Calculated properties

compound, space group, system, functional, remark, "lg(D/(cm²/s)) for net, non-tracer transport of entire formula units, T = 100 °C", "lg(D/(cm²/s)) for net, non-tracer transport of entire formula units, T = 300 °C", "lg(D/(cm²/s)) for net, non-tracer transport of entire formula units, T = 400 °C"
CoSi2, Fm-3m, 0.2 atomic percent excess silicon, PBEsol + transition-state theory with r²SCAN vibrations, the same calculation in r2SCAN missed its lab check on diffusion in compounds; the vibrations may not be converged with the k-points; a lower path may exist, -43.5, -29.7, -25.9